DFT results

Within DFT-PBEsol, the (001) surface of Sr2O5I [C2] (16.9 Å film) is found to have a surface energy σ of 0.50 J/m².
Within MACE-MPA-0 (machine-learned potential), the (10-10) UPtSn surface [P-62m, No. 189] (12.6 Å film) is found to have a surface energy σ of 1.21 J/m².
the (11-20) BaAuSn surface [P-6m2, No. 187] (9.8 Å film) was studied in DFT-HSE06 (remark: doubtful: it includes the strain energy of another functional's geometry), where its surface energy σ equals 0.68 J/m².
the (1 1 0) TaCoCuAl surface [P4mm, No. 99] (4.0 Å film) was studied in MACE-MPA-0 (machine-learned potential), where its surface energy σ equals 1.79 J/m².
Within r2SCAN+rVV10+SOC, the (10-10) Ti3MoAl2 surface [P-3m1, No. 164] (3.9 Å film) (remark: doubtful: it includes the strain energy of another functional's geometry) is found to have a surface energy σ of 2.56 J/m².
the (1 0 0) Sc2ZrO surface [Cmmm, No. 65] (7.2 Å film) was studied in MACE-MPA-0 (machine-learned potential), where its surface energy σ equals 1.14 J/m².
the (0 1 0) Cu2CdGeSTe3 surface [Cm, No. 8] (4.2 Å film) was studied in DFT-r2SCAN, where its surface energy σ equals 0.38 J/m².
the (1 1 0) LaSc2Al3 surface [P4/mmm, No. 123] (9.8 Å film) was studied in DFT-r2SCAN, where its surface energy σ equals 1.07 J/m².